DFT results

compound & symmetry & theory & result \\
\hline
calcium yttrium antimonide Ca3YSb3 & R3c & r²SCAN+rVV10 & formation energy -1.3 eV per atom \\
Al4Si4C7 & P-3m1 & DFT-PBE & density 3.05 g/cm³; energy above competing phases 79 meV/atom; cohesive energy 5.87 eV/atom \\